First-principles data

Formula & Symmetry & Case & Functional & Result \\
\hline
Ba$_3$AlO$_5$ & I4/mcm & Al-site Zn (Zn$_\text{Al}$), 1 in 8 & vdW-DF2 & density of states within about 0.4 eV of the Fermi level 0.984 states/eV per atom \\
W3Mo3Al2 & Pmm2 & - & DFT-PBEsol & density of states within about 0.4 eV of the Fermi level 0.413 states/eV per atom; shear modulus (Hill average) 140.5 GPa; Young's modulus (Hill average) 355.9 GPa; Poisson's ratio (Hill average) 0.267; longitudinal speed of sound in a polycrystal 5.984 km/s; transverse speed of sound in a polycrystal 3.375 km/s \\
Ir3Pt & P4/mmm & - & DFT-HSE06 & density of states within about 0.4 eV of the Fermi level 0.814 states/eV per atom \\
Ca$_2$Ni$_3$CuSi$_2$ & P3m1 & - & vdW-DF2 & density of states within about 0.4 eV of the Fermi level 0.509 states/eV per atom \\
SrCuMnSe$_3$ & P2$_1$/m & - & DFT-HSE06 & density of states within about 0.4 eV of the Fermi level 0.205 states/eV per atom; spin polarisation near the Fermi level 89.43 %; largest spin moment on one atom 4.161 μB \\
PdNb$_2$S$_2$Se$_4$ & C2/m & - & TM & density of states within about 0.4 eV of the Fermi level 0.199 states/eV per atom \\
MoNi5 & P-62m & V substituting for Mo, 1 in 6 & OFR2 & density of states within about 0.4 eV of the Fermi level 1.149 states/eV per atom \\
Sr$_2$Pd$_4$Zn$_5$ & Fmmm & Zn-site Mg (Mg$_\text{Zn}$) (site 3 of 3), 1 in 15 & r2SCAN+rVV10 & density of states within about 0.4 eV of the Fermi level 0.342 states/eV per atom \\
Hf$_6$BGe$_2$ & P31m & neutral vacancy on the Hf sublattice (V$_\text{Hf}$) (11-fold site), 27-atom cell & DFT-HSE06 & density of states within about 0.4 eV of the Fermi level 0.503 states/eV per atom \\
TiS & P63/mmc & C substituting for S, 1 in 18 & DFT-r2SCAN & density of states within about 0.4 eV of the Fermi level 0.634 states/eV per atom \\
rhombohedral BaBiO$_3$ & R-3 & Ba-site Lu (Lu$_\text{Ba}$), 1 in 6 & DFT-HSE06 & density of states within about 0.4 eV of the Fermi level 0.076 states/eV per atom \\
Fe$_3$Ir$_8$ & C2/m & - & DFT-r2SCAN & density of states within about 0.4 eV of the Fermi level 0.761 states/eV per atom; spin polarisation near the Fermi level 0.09 %; largest spin moment on one atom 3.083 μB \\